Formula  Space group  Case  Functional  Formation energy [eV per atom]
TaNb2In  P2/m  1 + 1 superlattice  DFT-r2SCAN  0.19